Within r²SCAN, a thin film exposing the (0001) face of Cu (approx. thickness 10 Å, Au instead of the outermost Cu) is found to have a density of states within about 0.2 eV of the Fermi energy of 0.288 states/eV per atom. TiRhCoAl (P4mm) was studied in PBE, where its density of states within about 0.2 eV of the Fermi energy equals 0.653 states/eV per atom and its average band velocity magnitude at E_F equals 2.598 10⁵ m/s. Within PBEsol, the (010) surface of Mo2C (Pbcn) (9.0 Å film) is found to have a density of states within about 0.2 eV of the Fermi energy of 0.686 states/eV per atom. The (1 1 0) surface of tetragonal PtNiAl₂ (P4/mmm, no. 123) (4.2 Å thick layer) was studied in revPBE, where its density of states within about 0.2 eV of the Fermi energy equals 0.606 states/eV per atom. Within LDA, Pt2Si (I4/mmm) is found to have a density of states within about 0.2 eV of the Fermi energy of 0.253 states/eV per atom and an average band velocity magnitude at E_F of 10.47 10⁵ m/s. Within vdW-DF-cx, the (1 0 0) surface of monoclinic ordered TiGe₀.₅Si₁.₅ (C2, no. 5) (8.4 Å thick layer) is found to have a density of states within about 0.2 eV of the Fermi energy of 0.490 states/eV per atom. Within r²SCAN, the (110) surface of Fe3CoB2 (Fmm2) (5.4 Å film) is found to have a density of states within about 0.2 eV of the Fermi energy of 0.564 states/eV per atom, an electron spin polarization in an energy window around E_F of -39.64 % and a largest local spin magnetic moment μ_spin of 2.870 Bohr magnetons. monoclinic TaWS₂Se₂ (Pm, no. 6) was studied in r2SCAN+rVV10, where its density of states within about 0.2 eV of the Fermi energy equals 0.416 states/eV per atom. Within PBE+D3(BJ), hexagonal MoPI (P6₃mc, no. 186) is found to have a density of states within about 0.2 eV of the Fermi energy of 0.255 states/eV per atom. The (0 1 0) surface of orthorhombic HfNb₂CN₂ (Imm2, no. 44) (4.4 Å thick layer) was studied in PBEsol, where its density of states within about 0.2 eV of the Fermi energy equals 0.470 states/eV per atom. The (1 1 1) surface of cubic CeB₆ (Pm-3m, no. 221) (7.1 Å thick layer) was studied in r²SCAN (remark: doubtful), where its density of states within about 0.2 eV of the Fermi energy equals 0.279 states/eV per atom and its electron spin polarization in an energy window around E_F equals 69.83 %. Within r²SCAN, a thin film exposing the (110) face of RuZr (slab thickness of about 11 Å) is found to have a density of states within about 0.2 eV of the Fermi energy of 0.634 states/eV per atom. Within PBE, the (10-10) surface of trigonal MnFeTe₂ (P-3m1, no. 164) (3.6 Å thick layer) is found to have a density of states within about 0.2 eV of the Fermi energy of 0.922 states/eV per atom, an electron spin polarization in an energy window around E_F of -42.97 % and a largest local spin magnetic moment μ_spin of 3.752 Bohr magnetons. Within PBE, trigonal Al₃N₂As (P3m1, no. 156) is found to have a density of states within about 0.2 eV of the Fermi energy of 0.190 states/eV per atom. The (10-10) surface of TiNbC2 (R-3m) (3.6 Å film) was studied in PBEsol, where its density of states within about 0.2 eV of the Fermi energy equals 0.377 states/eV per atom. Within LDA, tetragonal FePt₂Hg (P4/mmm, no. 123) is found to have a density of states within about 0.2 eV of the Fermi energy of 0.641 states/eV per atom, an average band velocity magnitude at E_F of 4.520 10⁵ m/s, an electron spin polarization in an energy window around E_F of -51.11 % and a largest local spin magnetic moment μ_spin of 3.065 Bohr magnetons.